Task: estimate the r2SCAN+rVV10 with HSE06 band edges result for CaFI on MoSe2.
Answer: conduction band lineup (top layer measured from the bottom layer) 2.01 eV

Task: estimate the r2SCAN+rVV10 with HSE06 band edges result for boron nitride/palladium diselenide bilayer.
Answer: conduction band lineup (top layer measured from the bottom layer) 2.62 eV

Q: What does r2SCAN+rVV10 with HSE06 band edges give for CdCl2 on WSi2N4?
A: The conduction band lineup (top layer measured from the bottom layer) is -0.633 eV.

Task: estimate the r2SCAN+rVV10 with HSE06 band edges result for HfSSe on PtSTe.
Answer: conduction band lineup (top layer measured from the bottom layer) -0.896 eV